First-principles data

formula; space group; functional; remark; result
Mn8Ru; I4/mmm; r²SCAN; -; "absorption of a small sphere in water (400 to 700 nm) 11 μm²/μm³; absorption of a small sphere in water (700 to 1350 nm) 3.8 μm²/μm³"
Zn5Ga; P4/mmm; r²SCAN; -; "plasma frequency 10.22 eV; rms Fermi velocity 14.7 ×10⁵ m/s; resistivity times mean free path 7.25 ×10⁻¹⁶ Ω m²; lowest plasma frequency 9.25 eV; highest plasma frequency 10.68 eV; resistivity times mean free path along best axis 6.76 ×10⁻¹⁶ Ω m²"
monoclinic TlCuOsO5; C2/c; r2SCAN+U; -; "plasma frequency 1.23 eV; rms Fermi velocity 2.69 ×10⁵ m/s; resistivity times mean free path 99.1 ×10⁻¹⁶ Ω m²; lowest plasma frequency 0.75 eV; highest plasma frequency 1.44 eV; resistivity times mean free path along best axis 74.9 ×10⁻¹⁶ Ω m²"
ScCo4Sb2; P42/mnm; r2SCAN+SOC; -; "magnetic anisotropy constant 1.54 MJ/m³; magnetic anisotropy energy 0.26 meV per magnetic atom; magnetic anisotropy field 5.9 T; magnetic hardness parameter 2.13; bound on the energy product 85 kJ/m³; spin magnetisation 0.65 T"
Ba2SrGe6; Immm; HSE06; -; computed band gap 0.00 eV
monoclinic Sr3CoNb2O9; C2/m; r2SCAN+U; -; "electrons per atom (filled shells, Co 3d) 7.1; band centre from the valence band top (filled shells, Co 3d) -2.42 eV; electrons per atom (filled shells, Nb 4d) 2.6; band centre from the valence band top (filled shells, Nb 4d) -4.57 eV; electrons per atom (filled shells, O 2p) 5.1; band centre from the valence band top (filled shells, O 2p) -3.07 eV"
monoclinic KCrSnO4; Pm; r2SCAN+U shifted to the HSE06 gap; -; "refractive index at long wavelengths 1.81; electronic permittivity 3.29; refractive index at 589 nm 1.85; birefringence at long wavelengths 0.147; birefringence at 589 nm 0.162; Abbe number 34"
triclinic NiSn2; P-1; r²SCAN; -; "reflectance (450 nm) 58 %; reflectance (550 nm) 60 %; reflectance (633 nm) 66 %; reflectance (650 nm) 67 %"
AlNbO4; F-43m; r²SCAN; -; mean electron mass 2.70 electron masses
orthorhombic Ag2SiTe3; Imm2; r2SCAN+rVV10; -; states at the Fermi level 0.12 per eV per atom
Ba3OsN3; P63/m; r²SCAN; With all its spins parallel, the crystal lies 52 meV per spin above this order in r2SCAN, which is far more than in the model. So its spins don't follow the model, and none of these values can be relied on; mean spins with what they induce (Os) 1.8 μB
monoclinic CaAsO2Cl; P21/m; r²SCAN; -; "nearest neighbours (As–O) 1.76 Å; nearest neighbours (Ca–O) 2.34 Å; nearest neighbours (Ca–Cl) 2.76 Å"